First-principles data

## Cu (Fm-3m), cleavage through a sheet of Al on Cu sites in the (111) plane, 2.01 Al per nm² or 1 per 9 primitive cells of the plane, neutral cell, cut between atomic planes 2.06 Å apart
PBEsol on rescaled r2SCAN geometries results
remark: not checked against measurements
change in work of separation per Al solute atom vs. the undoped crystal, without surface relaxation: -0.17 eV
σ$_{max}$ of the rigid traction–separation curve (estimated at the r²SCAN peak position): 23.3 GPa
relative change in peak traction compared with the pure crystal, estimated at the r2SCAN peak opening: -1.7 %